Computed values

Crystal, Symmetry, Case, Method, Remark, Result
YAl3N4, #8, "point defect As_Y, atomically ordered alloy", DD-RSH-CAM, -, "d_min(As–N), q = +2 1.78 Å; As displacement from the ideal lattice site, charge state +2 0.04 Å; d_min(As–N), q = 0 1.84 Å; As displacement from the ideal lattice site, charge state 0 0.11 Å"
aluminum nitride, -, point defect As_N, r2SCAN, this charge state isn't settled, "d_min(As–N), q = +3 2.00 Å; As displacement from the ideal lattice site, charge state +3 0.52 Å"
alpha-Si3N4, P31c, "As on N's site, on the 6c site with 3 Si neighbours at a mean 1.73 Å", r2SCAN, -, "d_min(As–N), q = +4 2.14 Å; As displacement from the ideal lattice site, charge state +4 1.96 Å; d_min(As–N), q = +2 2.16 Å; As displacement from the ideal lattice site, charge state +2 1.02 Å; d_min(As–Si), q = +1 2.16 Å; As displacement from the ideal lattice site, charge state +1 0.65 Å"
h-boron nitride, -, point defect As_i, DD-RSH-CAM, -, "d_min(As–N), q = +3 1.95 Å; d_min(As–N), q = +2 2.01 Å; d_min(As–N), q = +1 2.23 Å; d_min(As–N), q = 0 2.02 Å; d_min(As–N), q = -1 2.00 Å; d_min(As–B), q = -2 2.06 Å"
ordered Ga0.125Al0.875N, #8, "point defect As_Ga, atomically ordered alloy", DD-RSH-CAM, -, "d_min(As–N), q = +2 1.81 Å; As displacement from the ideal lattice site, charge state +2 0.00 Å; d_min(As–N), q = 0 1.89 Å; As displacement from the ideal lattice site, charge state 0 0.02 Å; d_min(As–N), q = -2 1.97 Å; As displacement from the ideal lattice site, charge state -2 0.51 Å"
sinoite (disilicon dinitride oxide), -, point defect As_N, r2SCAN, -, "d_min(As–N), q = +2 2.22 Å; As displacement from the ideal lattice site, charge state +2 1.42 Å; d_min(As–Si), q = +1 2.20 Å; As displacement from the ideal lattice site, charge state +1 0.90 Å; d_min(As–Si), q = 0 2.19 Å; As displacement from the ideal lattice site, charge state 0 1.08 Å"
ordered Sc0.125Al0.875N, #8, "point defect As_Sc, atomically ordered alloy", r2SCAN, -, "d_min(As–N), q = +2 1.81 Å; As displacement from the ideal lattice site, charge state +2 0.05 Å; d_min(As–N), q = 0 1.91 Å; As displacement from the ideal lattice site, charge state 0 0.03 Å; d_min(As–N), q = -2 1.98 Å; As displacement from the ideal lattice site, charge state -2 0.57 Å"